DFT results

Compound & Symmetry & System & Theory & Remark & Result & lab value \\
\hline
In2Al3As2Sb3 & #8 & neutral Al vacancy (V_Al) (site 1 of 3), 30-atom supercell, referenced to the pure elements & MACE-MPA-0+D3(BJ) (machine-learned potential) & - & E_form 1.74 eV & - \\
wurtzite aluminium arsenide (11-20) surface & #186 & film 8.1 angstroms in thickness & MS2 & - & VBM depth below vacuum 5.80 eV & AlAs (F-43m): ionisation energy 6 eV \\
L12 MnPt3 (111) surface & - & film 4.5 angstroms in thickness & DFT-PBE & doubtful: it includes the strain energy of another functional's geometry & surface energy per unit area 1.57 J/m^2 & - \\
HfZrCN & P4/mmm & neutral N interstitial, 32-atom cell & optB86b-vdW & - & average DOS within approximately ±0.4 eV of the Fermi level 0.232 states/eV per atom & - \\
HfTa4NbN6 & #8 & - & DFT-PBE & - & average DOS within approximately ±0.4 eV of the Fermi level 0.332 states/eV per atom & - \\
fluorite-type cobalt disilicide (110) surface & - & film 7.5 angstroms in thickness & DFT-r2SCAN & - & workfunction 5.04 eV & CoSi2 (Fm-3m): work function 4.4 eV (approximate mid-value of reported values) \\
ordered RuCl1.5Br1.5 & #38 & - & rVV10 & doubtful & average DOS within approximately ±0.4 eV of the Fermi level 0.602 states/eV per atom & - \\
Na3OCl & #221 & neutral Na vacancy (V_Na), 35 atoms/cell & PBEsol+D3(BJ) & - & total spin moment ms of the cell 0.997 μ_B; maximum local spin moment 0.279 μ_B & - \\
rutile hafnium(IV) oxide (001) surface & #136 & film 9.7 angstroms in thickness & vdW-DF-C09 & doubtful: it includes the strain energy of another functional's geometry & surface energy per unit area 2.06 J/m^2 & - \\
Hf3C2N (010) surface & #71 & film 9.1 angstroms in thickness & DFT-PBEsol & - & workfunction 3.31 eV & - \\
NbMoS2Se2 & #156 & Sb atom occupying a Se lattice site (Sb_Se) (next to 3 Mo), 1 in every 8 substituted & MS2 & doubtful: it includes the strain energy of another functional's geometry & ΔE_sub 1.78 eV & - \\
cassiterite (tin(IV) oxide) & - & - & DFT (LDA) & - & calculated energy band gap 0.28 eV & band gap 3.6 eV (bulk) \\
CdSiBi2 & I-42d & (110) surface, 11.5 Å film & DFT-r2SCAN & - & VBM depth below vacuum 4.42 eV & - \\
HfTiGa4 & I-4m2 & - & DFT-PBE & - & average DOS within approximately ±0.4 eV of the Fermi level 0.359 states/eV per atom & - \\
WAl5 & #182 & Ga atom occupying an Al lattice site (Ga_Al) (site 2 of 3), 1 in every 30 substituted & PET-OMat-S (machine-learned potential) & - & ΔE_sub 0.33 eV & - \\
InScZnO4 (11-20) surface & #160 & film 3.4 angstroms in thickness & PW91 & - & calculated energy band gap 2.52 eV & - \\
Ta2CAl (11-20) surface & #166 & film 9.2 angstroms in thickness & DFT-PBEsol & - & surface energy per unit area 2.79 J/m^2 & - \\
MnFeNi2 & #123 & - & SevenNet-l3i5 (machine-learned potential) & - & formation enthalpy -0.05 eV atom⁻¹ & - \\
TaWSSe3 & #156 & - & optB88-vdW & - & average DOS within approximately ±0.4 eV of the Fermi level 0.363 states/eV per atom & - \\
HfZrN2Cl2 & - & sheet & DFT (LDA) & - & VBM depth below vacuum 6.88 eV & - \\
K2PtF6 (potassium hexafluoroplatinate) & #164 & (10-10) facet, film 5.1 angstroms in thickness & DFT-PBE & - & electron affinity (EA) 3.15 eV & - \\
InGa3Al2Sb6 & #156 & - & revPBE & doubtful: it includes the strain energy of another functional's geometry & formation enthalpy -0.15 eV atom⁻¹ & - \\
ordered Ta0.5Nb0.5N & #5 & - & BLYP & - & average DOS within approximately ±0.4 eV of the Fermi level 0.134 states/eV per atom & - \\
NaAlAsI & Fmmm & (110) surface, 8.8 Å film & HSE06@PBE & - & calculated energy band gap 1.26 eV & - \\
ScAlO3 (scandium orthoaluminate) & #155 & Ti atom occupying a Sc lattice site (Ti_Sc), 1 in every 8 substituted & DFT-PBEsol & - & cell parameter a 5.061 Å; length of lattice vector c 13.51 Å; average nearest-neighbor distance at the 6-coordinate dopant site 2.044 Å; change in cell volume per atom -0.715 % & - \\
Ag3Zn3Ga2 & #38 & Al atom occupying a Zn lattice site (Al_Zn) (site 1 of 2), 1 in every 12 substituted & DFT-r2SCAN & - & average DOS within approximately ±0.4 eV of the Fermi level 0.239 states/eV per atom & - \\
MgZnAl4S8 & #119 & Ge atom occupying an Al lattice site (Ge_Al), 1 in every 8 substituted & DFT-PBEsol & - & cell parameter a 7.143 Å; length of lattice vector c 10.12 Å; average nearest-neighbor distance at the 6-coordinate dopant site 2.506 Å; change in cell volume per atom 0.965 % & - \\
WSSe & P-6m2 & neutral S interstitial, 36-atom cell, from the pure elements & WC & doubtful: it includes the strain energy of another functional's geometry & E_form 1.67 eV & - \\
ScTaC2 (11-20) surface & #166 & film 9.5 angstroms in thickness & r²SCAN+SOC & doubtful: it includes the strain energy of another functional's geometry & surface energy per unit area 3.30 J/m^2 & - \\
ordered AlP0.25As0.75 & #38 & neutral Cu interstitial (Cu_i), 32-atom supercell, referenced to the pure elements & PET-OMat-S (machine-learned potential) & - & E_form 1.39 eV & - \\
InGaPSb (11-20) surface & #156 & film 6.3 angstroms in thickness & DFT-PBE & doubtful: it includes the strain energy of another functional's geometry & surface energy per unit area 0.25 J/m^2 & - \\
Ga5N2Sb2As & #5 & - & PBEsol+D3(BJ) & doubtful: it includes the strain energy of another functional's geometry & E_mix (ref. Ga5N2As3 and Ga5N2Sb3, both C2) 14.46 meV per atom & - \\